[r2SCAN+rVV10] Cs10ICl9 (P4/mmm, no. 123): energy gain upon hole self-trapping = 0.51 eV, hole polaron level above the VBM = 1.43 eV, hole polaron hopping barrier = 0.03 eV
[r²SCAN] boron trioxide-I: energy gain upon hole self-trapping = 0.83 eV, hole polaron level above the VBM = 2.25 eV
[r²SCAN] Sr3Ba4IClF12 (P-6, no. 174): energy gain upon hole self-trapping = 0.57 eV, hole polaron level above the VBM = 1.67 eV, hole polaron hopping barrier = 0.08 eV
[r²SCAN] Ta2ZrO7 (C2/c, no. 15): energy gain upon hole self-trapping = 0.52 eV, hole polaron level above the VBM = 1.71 eV
[r²SCAN] karrooite (magnesium dititanate) (Cmcm, no. 63): energy gain upon hole self-trapping = 0.59 eV, hole polaron level above the VBM = 2.06 eV
[r²SCAN] K2CsB6O10Br (Cm, no. 8): energy gain upon hole self-trapping = 0.56 eV, hole polaron level above the VBM = 1.97 eV
[r²SCAN] Na3Ge5SbO14 (P321): energy gain upon hole self-trapping = 1.29 eV, hole polaron level above the VBM = 2.69 eV
[r²SCAN] Li2La6Y2Si6O26 (P-1, no. 2): energy gain upon hole self-trapping = 1.31 eV, hole polaron level above the VBM = 2.69 eV
[r²SCAN] zinc silicate (I-42d, no. 122): energy gain upon hole self-trapping = 0.47 eV, hole polaron level above the VBM = 1.42 eV
[r²SCAN] Y3ScO6 (R-3): energy gain upon hole self-trapping = 0.48 eV, hole polaron level above the VBM = 1.46 eV
[r2SCAN+rVV10] Sb2SiO5 (P21, no. 4): energy gain upon hole self-trapping = 0.44 eV, hole polaron level above the VBM = 1.48 eV
[r2SCAN+rVV10] In2K6NHS5 (P1, no. 1): energy gain upon hole self-trapping = 0.50 eV, hole polaron level above the VBM = 1.39 eV
[r²SCAN] W2La2O9 (Pbcn, no. 60): energy gain upon hole self-trapping = 0.69 eV, hole polaron level above the VBM = 1.94 eV
[r2SCAN+rVV10] K10H(CH3)(CN2)4 (P-1, no. 2): energy gain upon hole self-trapping = 1.12 eV, hole polaron level above the VBM = 2.23 eV
[r2SCAN+rVV10] N3H12KSn4F12 (P1, no. 1): energy gain upon hole self-trapping = 1.53 eV, hole polaron level above the VBM = 3.42 eV
[r²SCAN] Be2Tm2O5 (P-1, no. 2): energy gain upon hole self-trapping = 1.11 eV, hole polaron level above the VBM = 2.60 eV
[r²SCAN] Nb2ZrO7 (C2/c, no. 15): energy gain upon hole self-trapping = 0.56 eV, hole polaron level above the VBM = 1.71 eV
[r²SCAN] N4H16KMgZn6In2F21 (P1, no. 1): energy gain upon hole self-trapping = 1.43 eV, hole polaron level above the VBM = 3.10 eV
[r2SCAN+rVV10] magnesium hydroxybromide (P3m1, no. 156): energy gain upon hole self-trapping = 0.39 eV, hole polaron level above the VBM = 1.18 eV
[r²SCAN] KLiGe2O5 (P21/c): energy gain upon hole self-trapping = 1.13 eV, hole polaron level above the VBM = 2.47 eV
[r²SCAN] Ta3LaO9 (Pmma, no. 51): energy gain upon hole self-trapping = 0.88 eV, hole polaron level above the VBM = 2.06 eV
[r²SCAN] Al2H6B3C3P5O20 (P21): energy gain upon hole self-trapping = 0.29 eV, hole polaron level above the VBM = 1.70 eV
[r2SCAN+rVV10] TiCs2S3 (Cmcm, no. 63): energy gain upon hole self-trapping = 0.20 eV, hole polaron level above the VBM = 0.76 eV
[r²SCAN] gurimite (barium orthovanadate): energy gain upon hole self-trapping = 0.67 eV, hole polaron level above the VBM = 2.05 eV
[r²SCAN] Rb4Ba4TiNb2WO15(O2) (P1): energy gain upon hole self-trapping = 1.29 eV, hole polaron level above the VBM = 2.59 eV
[r²SCAN] K4Zn2OS3 (Cm): energy gain upon hole self-trapping = 0.48 eV, hole polaron level above the VBM = 1.49 eV
[r²SCAN] Al7Cu3O12 (P-31m, no. 162) (remark: no self-trapped carrier was found): energy gain upon hole self-trapping = 0.00 eV
[r²SCAN] Rb8Zn4Ge4O17 (P21, no. 4): energy gain upon hole self-trapping = 1.31 eV, hole polaron level above the VBM = 2.75 eV
[r2SCAN+rVV10] CO2 (Pa-3): energy gain upon hole self-trapping = 0.03 eV, hole polaron level above the VBM = 0.47 eV
[r²SCAN] Al10GaZn8KS24 (P1, no. 1): energy gain upon hole self-trapping = 1.01 eV, hole polaron level above the VBM = 2.22 eV
[r²SCAN] Ba2Sr3O(O2)4 (P1): energy gain upon hole self-trapping = 1.19 eV, hole polaron level above the VBM = 2.53 eV
[r²SCAN] Tl2Si4O9 (P63/m, no. 176): energy gain upon hole self-trapping = 0.50 eV, hole polaron level above the VBM = 1.81 eV